{"compound": "amorphous-phase InGaZnO4", "system": "O atom (bonded to 1 In, 1 Ga and 1 Zn; 2.82 Å from the defect) at interstitial H (charge -1; as a hydroxyl; nearest metals Zn at 2.4 Å, Ga at 2.5 Å, Ga at 2.5 Å, In at 2.7 Å and Zn at 3.2 Å)", "method": "r2SCAN meta-GGA", "remark": "such values missed their lab check; a learned potential made the glass; metals trap two of the electrons, and in HSE06 such forms are almost never as stable as charge +1; includes a lasting rearrangement of the glass", "¹⁷O QCC (C_Q) [MHz]": 5.16, "EFG asymmetry parameter η": 0.21}
{"compound": "an adlayer of atomic P on Cu(111)", "system": "0.9 nm² cell", "method": "optB88-vdW//rev-vdW-DF2", "mean reaction energy per adsorbate for forming the adlayer from PH3(g) and H2(g), at 1.1 nm⁻² [eV]": -0.44, "mean reaction energy per adsorbate for forming the adlayer from PH3(g) and H2(g), at 4.4 nm⁻² [eV]": -0.62, "mean reaction energy per adsorbate for forming the adlayer from PH3(g) and H2(g), at 6.7 nm⁻² [eV]": -0.61, "mean reaction energy per adsorbate for forming the adlayer from PH3(g) and H2(g), at 8.9 nm⁻² [eV]": -0.60, "mean reaction energy per adsorbate for forming the adlayer from PH3(g) and H2(g), at 11.1 nm⁻² [eV]": -0.54, "mean reaction energy per adsorbate for forming the adlayer from PH3(g) and H2(g), at 13.3 nm⁻² [eV]": -0.51}
{"compound": "diamond cubic silicon", "space_group": "Fd-3m", "system": "pair made of chlorine in an interstitial position and a monovacancy, M_tot = 1 μ_B at q = +2, M_tot = 0 μ_B at q = +1", "method": "DD-r²SCAN", "remark": "may be a broken-symmetry spin state; such values missed their lab check", "relaxation energy in charge state +2, from the equilibrium geometry of charge state +1 [eV]": 0.08, "Huang–Rhys factor for lattice relaxation after the charge-state change +1 → +2, evaluated in charge state +2": 4.6, "effective phonon energy ħΩ in charge state +2, along the +2/+1 configuration coordinate [meV]": 18, "relaxation energy in charge state +1, from the equilibrium geometry of charge state +2 [eV]": 0.07, "Huang–Rhys factor for lattice relaxation after the charge-state change +2 → +1, evaluated in charge state +1": 4.1, "effective phonon energy ħΩ in charge state +1, along the +2/+1 configuration coordinate [meV]": 18}
{"compound": "bare α-Al2O3(0001)", "system": "band of the antisymmetric Si-C stretch of CH3 bonded to Si (mixed with the rock of CH3 bonded to Si; one mode per cell) at the reacting site after the step SiMe3(NMe2) → SiMe3* + NMe2*, 1.4 nm² cell", "method": "rev-vdW-DF2", "remark": "the product may have lower forms", "⟨d⟩ of the stretching bonds [Å]": 1.875}
{"compound": "slab model of the tetragonal ZrO2 (001) surface (P42/nmc, free-standing, 2 cation layers)", "system": "indices based on a 3.6 × 3.6 × 5.2 Å unit cell, F substituted for 2 O per 26 Å² on each face, 2 F per O removed", "method": "r²SCAN+rVV10", "remark": "not checked against measurements; the film left that phase as it relaxed, and what it became depends on the search", "effective CN in cation plane 1, numbered from the surface inward and averaged over both faces": 6.9}
{"compound": "AlMe3 adsorbed on GaN(0001), with three Cl for every four top Ga atoms", "system": "non-dissociative adsorption, θ = 0.95 nm⁻²", "method": "r²SCAN+rVV10", "remark": "not checked against measurements; the slab has an unscreened polarization field; counts from the monomer, though the vapour can be largely dimers; at best metastable, as a reacted form is lower in r2SCAN+rVV10; a bond of the surface opens", "energy of adsorption, negative when adsorption is favorable [eV]": -0.94}
{"compound": "Ti(HBr)(NH2)Br2 adsorbed on N/Ti-terminated TiN(100)", "method": "rev-vdW-DF2", "adsorbate Ti–N bond length [Å]": 2.03, "adsorbate N–H bond length [Å]": 1.02}
{"compound": "amorphous MgSiO3", "system": "reaction Si-O + HF → Si-F + H-O of one molecule with one Si-O bond, at one 1.61 Å bond picked as typical, with the attacked Si bonded to 4 O, and the leaving O to 2 Si and 1 Mg at angles of 126° and 130° to the bond", "method": "PBE0-D3(BJ) on r²SCAN+rVV10 geometries", "remark": "barely checked against measurements; a learned potential made the glass; other bonds change too; probably about 0.2 eV too low, to judge by coupled cluster on molecules; the search is unsure in glasses with a metal; the attacked bond doesn't fully break; a higher saddle may lie on the way", "TS energy (relative to the isolated molecule and bare glass) [eV]": 1.35}
{"compound": "shorted capacitor of wurtzite Al0.67Sc0.33N (0001) on Ti-ended TiN(111) and under Al(111)", "system": "8 cation planes thick, ordered alloy with zigzag chains of the rarer cation, rock-salt TiN and fcc Al strained to fit the film, abrupt single-domain model", "method": "LDA on r²SCAN+rVV10 geometries", "remark": "not checked against measurements; the bottom electrode is strained by up to 5.6%; an electrode reconstructed; such voltages were far off in lab checks, mostly with the wrong sign", "V_built-in (top-electrode minus bottom-electrode electron barrier, zero electric displacement) [V]": -0.15}
{"compound": "gas-phase reaction AsF3 + NH3 → AsF2(NH2) + HF", "method": "ωB97M(2)//PBE0-D3(BJ)", "remark": "not checked against measurements; the barrier from the reactants' complex may be much higher", "one-step barrier height in enthalpy at 298 K with respect to the free reactants [kJ/mol]": 59.9}
{"compound": "reaction GeCl2(C2H4)(g) → GeCl(C2H4)(g) + Cl(g)", "method": "r²SCAN-D4//ωB97X-D3(BJ)", "remark": "not checked against measurements", "BDE at 0 K [eV]": 3.50}
{"compound": "an isolated pair of neutral Y and Ta atoms", "system": "lowest electronic state found, head-on collision, by centre-of-mass energy", "method": "scalar-relativistic r²SCAN", "remark": "not checked against measurements", "minimum internuclear distance at a collision energy of 300 eV [Å]": 0.936, "minimum internuclear distance at a collision energy of 1000 eV [Å]": 0.695, "minimum internuclear distance at a collision energy of 3000 eV [Å]": 0.514}
{"compound": "amorphous In-Ga-Zn oxide (In:Ga:Zn = 4:2:3)", "system": "O atom (bonded to 1 In and 2 Zn; 3.79 Å from the defect) at an O vacancy (charge +2; the missing O was bonded to 1 In, 1 Ga and 1 Zn; nearest metals Zn at 2.1 Å, Ga at 2.4 Å, In at 2.5 Å, In at 3.0 Å and Zn at 3.0 Å)", "method": "r2SCAN meta-GGA", "remark": "not checked against measurements; a learned potential made the glass; without the cell's charged background, about 0.2 eV higher per unit of positive charge; with the core hole its sign may differ", "initial-state O 1s binding energy relative to the average for oxygen in the defect-free film [eV]": -0.34, "initial-state O 1s core-level shift (CLS) from the same atom's binding energy in the pristine structure [eV]": -0.02}
{"compound": "dissociation of adsorbed CF3CHO into adsorbed CF3CO and H on Ir(111)", "method": "harmonic transition-state theory on optB88-vdW//rev-vdW-DF2", "remark": "the same calculation in rev-vdW-DF2 missed its lab check on barriers; the saddle is mainly another motion than the bond's breaking", "decadic logarithm of the forward rate coefficient in s⁻¹ at 200 °C": 10.7, "decadic logarithm of the forward rate coefficient in s⁻¹ at 300 °C": 11.0, "decadic logarithm of the forward rate coefficient in s⁻¹ at 400 °C": 11.2, "log10 of the reverse rate constant in s⁻¹ at 300 °C, per site at unit coverages": 5.2, "log10 of the reactive uptake coefficient per gas-surface collision at T = 300 °C": 0.0}
{"compound": "(101) face of alpha-cristobalite SiO2 carrying 4.9 hydroxyls per square nanometre as single silanols", "system": "surface O atom (bonded to Si, and to Zr of the adsorbate; 0.1 Å above the adsorbate-free surface's top heavy atom) beside reacted ZrCp(NMe2)3 (turned into C11H24N3Zr (with H from the slab, on O)), areal coverage of 0.61 per square nanometer", "method": "r²SCAN+rVV10", "remark": "other products may be lower", "d(O–Si) [Å]": 1.59, "O–Zr bond length to the adsorbate [Å]": 2.06}
{"compound": "the reaction CH3CNCH3* → CH3CNCH2* + H* on Al/Rh-terminated RhAl(110)", "method": "optB88-vdW//rev-vdW-DF2", "remark": "the same calculation in rev-vdW-DF2 missed its lab check", "transition-state energy relative to the adsorbed reactant [eV]": 1.34}